Calculated properties

Task: estimate the PBEsol result for the band of the bend of OH bonded to Si (the higher in wavenumber of 2 such; one mode per cell) at the reacting site before the step Hf-O-H* + ZnEt2 → Hf-O-ZnEt* + C2H6 (earlier: HfCl4 binds at O-H and loses Cl as HCl, then H2O replaces the grafted group's Cl with OH, releasing HCl (three times)) on α-cristobalite SiO2(101) surface with 4.9 single silanol groups per nm² (simulation cell of 1.6 nm²) (remark: not checked against measurements; rough, from few k-points).
Answer: infrared intensity (per cell, summed over both in-plane directions) 40 km/mol